Relaxed structures from a DFT study of the reaction Ir(EtCp)(CO)2* → Ir(CO)2* + (EtCp)* on Ir(111) precovered with 5.6 NH per nm²

They can include metastable forms and reference structures, such as a clean host or a free molecule. Learned potentials proposed many of the starting structures, and made any amorphous part.

A slab (H9Ir150N9), relaxed in rev-vdW-DF2 with the first 100 atoms held:
168
Lattice="13.643 0 0 -6.8215 11.8152 0 0 0 30" pbc="T T F"
Ir 1.364 0.788 6
Ir 4.093 0.788 6
Ir 6.821 0.788 6
Ir 9.55 0.788 6
Ir 12.279 0.788 6
Ir 0 3.151 6
Ir 2.729 3.151 6
Ir 5.457 3.151 6
Ir 8.186 3.151 6
Ir 10.914 3.151 6
Ir -1.364 5.514 6
Ir 1.364 5.514 6
Ir 4.093 5.514 6
Ir 6.822 5.514 6
Ir 9.55 5.514 6
Ir -2.729 7.877 6
Ir 0 7.877 6
Ir 2.729 7.877 6
Ir 5.457 7.877 6
Ir 8.186 7.877 6
Ir -4.093 10.24 6
Ir -1.364 10.24 6
Ir 1.364 10.24 6
Ir 4.093 10.24 6
Ir 6.822 10.24 6
Ir 0 0 8.228
Ir 2.729 0 8.228
Ir 5.457 0 8.228
Ir 8.186 0 8.228
Ir 10.914 0 8.228
Ir -1.364 2.363 8.228
Ir 1.364 2.363 8.228
Ir 4.093 2.363 8.228
Ir 6.822 2.363 8.228
Ir 9.55 2.363 8.228
Ir -2.729 4.726 8.228
Ir 0 4.726 8.228
Ir 2.729 4.726 8.228
Ir 5.457 4.726 8.228
Ir 8.186 4.726 8.228
Ir -4.093 7.089 8.228
Ir -1.364 7.089 8.228
Ir 1.364 7.089 8.228
Ir 4.093 7.089 8.228
Ir 6.821 7.089 8.228
Ir -5.457 9.452 8.228
Ir -2.729 9.452 8.228
Ir 0 9.452 8.228
Ir 2.729 9.452 8.228
Ir 5.457 9.452 8.228
Ir 0 1.575 10.456
Ir 2.729 1.575 10.456
Ir 5.457 1.575 10.456
Ir 8.186 1.575 10.456
Ir 10.914 1.575 10.456
Ir -1.364 3.938 10.456
Ir 1.364 3.938 10.456
Ir 4.093 3.938 10.456
Ir 6.822 3.938 10.456
Ir 9.55 3.938 10.456
Ir -2.729 6.301 10.456
Ir 0 6.301 10.456
Ir 2.729 6.301 10.456
Ir 5.457 6.301 10.456
Ir 8.186 6.301 10.456
Ir -4.093 8.665 10.456
Ir -1.364 8.665 10.456
Ir 1.364 8.665 10.456
Ir 4.093 8.665 10.456
Ir 6.821 8.665 10.456
Ir -5.457 11.027 10.456
Ir -2.729 11.027 10.456
Ir 0 11.027 10.456
Ir 2.729 11.027 10.456
Ir 5.457 11.027 10.456
Ir 1.364 0.788 12.684
Ir 4.093 0.788 12.684
Ir 6.821 0.788 12.684
Ir 9.55 0.788 12.684
Ir 12.279 0.788 12.684
Ir 0 3.151 12.684
Ir 2.729 3.151 12.684
Ir 5.457 3.151 12.684
Ir 8.186 3.151 12.684
Ir 10.914 3.151 12.684
Ir -1.364 5.514 12.684
Ir 1.364 5.514 12.684
Ir 4.093 5.514 12.684
Ir 6.822 5.514 12.684
Ir 9.55 5.514 12.684
Ir -2.729 7.877 12.684
Ir 0 7.877 12.684
Ir 2.729 7.877 12.684
Ir 5.457 7.877 12.684
Ir 8.186 7.877 12.684
Ir -4.093 10.24 12.684
Ir -1.364 10.24 12.684
Ir 1.364 10.24 12.684
Ir 4.093 10.24 12.684
Ir 6.822 10.24 12.684
Ir 5.457 9.457 14.85
Ir 2.735 0 14.917
Ir 5.465 0.008 14.932
Ir 8.178 0.007 14.902
Ir -1.357 2.36 14.89
Ir 1.373 2.351 14.9
Ir 4.091 2.358 14.864
Ir 6.827 2.372 14.944
Ir 9.549 2.362 14.899
Ir -0.001 4.73 14.876
Ir 2.742 4.718 14.894
Ir 5.459 4.719 14.914
Ir 8.194 4.733 14.891
Ir 10.905 4.731 14.917
Ir -1.377 7.1 14.911
Ir 1.372 7.091 14.892
Ir 4.111 7.111 14.942
Ir 6.829 7.099 14.917
Ir 9.542 7.089 14.884
Ir -2.733 9.446 14.889
Ir 2.732 9.449 14.876
Ir -5.453 9.457 14.921
Ir 0.009 9.458 14.902
Ir 4.077 11.791 14.945
Ir 6.822 11.811 14.899
Ir 5.402 1.619 17.106
Ir 11.014 1.575 17.07
Ir -1.348 3.941 17.064
Ir 4.042 3.945 17.146
Ir 1.324 3.999 17.069
Ir 2.728 6.248 17.067
Ir -2.674 6.276 17.142
Ir 0.002 6.303 17.068
Ir 5.43 6.276 17.129
Ir 1.377 8.588 17.126
Ir -4.113 8.68 17.136
Ir 6.826 8.719 17.096
Ir -5.408 11.013 17.148
Ir -2.719 10.971 17.135
Ir -0.015 1.608 17.165
Ir 2.724 1.591 17.242
Ir 8.193 1.577 17.191
Ir 9.649 3.915 17.171
Ir 8.208 6.336 17.235
Ir -1.31 8.635 17.156
Ir -0.033 11.053 17.23
Ir 5.445 11.06 17.161
Ir 6.834 3.954 17.257
Ir 4.136 8.575 17.265
Ir 2.75 11.059 17.252
N 1.302 0.767 18.426
N 8.29 3.161 18.434
N -3.979 7.128 18.416
N 2.688 9.374 18.405
N 5.555 9.492 18.43
N -1.409 10.181 18.449
N 8.17 0.032 18.465
N 4.126 2.416 18.459
N 6.764 5.59 18.455
H 1.287 0.778 19.45
H -3.94 7.137 19.439
H 2.684 9.374 19.431
H 8.177 0.054 19.492
H 4.135 2.445 19.484
H 8.281 3.136 19.459
H 6.747 5.584 19.48
H 5.578 9.493 19.454
H -1.418 10.18 19.473
